First-principles data

SiH$_{2}$Cl$_{2}$ on hydroxylated α-Al$_{2}$O$_{3}$(0001) with 15.3 bridging OH per nm² (adsorbed without dissociation, 0.73/nm²) was studied in RPA@PBEsol//r2SCAN+rVV10 (remark: not checked against measurements; a bond of the surface opens), where its electronic adsorption energy ΔE$_{ads}$, exothermic negative equals -0.19 eV.
Within CCSD(T)-corrected RPA+rSE//r2SCAN+rVV10, RuCp2 adsorbed on Si(111), with one H on each top Si atom (adsorbed without dissociation, 0.87/nm²) (remark: not checked against measurements; the cluster correction is less sure than usual) is found to have an electronic adsorption energy ΔE$_{ads}$, exothermic negative of -0.39 eV.
Within RPBE//rev-vdW-DF2, BBr3 adsorbed on Mo(111) (remark: the same calculation in rev-vdW-DF2 missed its lab check; some starts fell apart, so it may be short-lived) is found to have an adsorbate binding energy (negative = attractive) of -1.93 eV and a formation energy relative to HBr(g), BH$_{3}$(g) and H$_{2}$(g) of -3.77 eV.
XeF2 adsorbed on amorphous SiO2 with 4.1 Si-CH3 per nm² (coverage 0.69 per nm², intact) was studied in r2SCAN+rVV10 in VASP (remark: not checked against measurements; one small patch, and a learned potential made the glass; at best metastable, as a reacted form is lower in r2SCAN+rVV10), where its electronic adsorption energy ΔE$_{ads}$, exothermic negative equals -0.49 eV.
Within HSE06-D3//r2SCAN+rVV10, SiF$_{4}$ on chlorinated m-HfO$_{2}$(-111) with 2.3 on-top and 6.9 bridge-bonded Cl per nm² (adsorbed without dissociation, 0.76/nm²) (remark: not checked against measurements) is found to have an electronic adsorption energy ΔE$_{ads}$, exothermic negative of -0.31 eV.
CH3CH2CH2CH3 adsorbed on Ru(0001) was studied in RPBE//rev-vdW-DF2 (remark: the same calculation in rev-vdW-DF2 missed its lab check), where its adsorbate binding energy (negative = attractive) equals 0.43 eV and its ΔE$_{form}$ (ref. CH$_{4}$(g) and H$_{2}$(g)) equals 2.82 eV.
Within ωB97M-V//r2SCAN+rVV10, pyridine adsorbed on bare monoclinic ZrO2(-111) (coverage 0.75 per nm², intact) is found to have an electronic adsorption energy ΔE$_{ads}$, exothermic negative of -1.47 eV.
Mo(C$_{6}$H$_{6}$)$_{2}$ adsorbate on the unpassivated Ta-terminated θ-TaN(0001) surface (adsorbed without dissociation, 1.12/nm²) was studied in rev-vdW-DF2 (remark: the same calculation in r2SCAN+rVV10 missed its lab check; partly dissociated, with a bond stretched by over 18%; the surface is metastable, as it has a lower form), where its electronic adsorption energy ΔE$_{ads}$, exothermic negative equals -4.33 eV.
AsH$_{3}$ adsorbate on a clean CoSi$_{2}$(111) substrate ending in a Si/Co/Si trilayer (adsorbed without dissociation, 0.91/nm²) was studied in r2SCAN+rVV10 (remark: not checked against measurements), where its electronic adsorption energy ΔE$_{ads}$, exothermic negative equals -1.28 eV.
benzotriazole adsorbed on TiN(111), with a full layer of NH in the places of the next N (adsorbed without dissociation, 1.08/nm²) was studied in rev-vdW-DF2 (remark: not checked against measurements; an idealized termination), where its electronic adsorption energy ΔE$_{ads}$, exothermic negative equals -0.58 eV.
ZrCp(NMe2)3 adsorbed on β-Si3N4(0001) with 6.0 F and 6.0 NH per nm² (coverage 0.67 per nm², intact) was studied in HSE06-D3//r2SCAN+rVV10 (remark: not checked against measurements), where its electronic adsorption energy ΔE$_{ads}$, exothermic negative equals -0.77 eV.